Calculated properties

PET-OMAD-S (machine-learned potential) predicts that Hf2Sc3N4 in C2/m has a shear modulus (VRH average) of 117.0 GPa, a VRH Young's modulus of 288.7 GPa, a ν_VRH of 0.234, an aggregate compressional wave velocity VP of 6.464 km/s, an isotropic aggregate VS of 3.807 km/s and a θD from the mean sound velocity of 540.8 K.
TASK gives a (11-20)-oriented surface of MnLaSbO6 in P312 (10.2 Å film) a magnetization M of 0.3 μB per atom.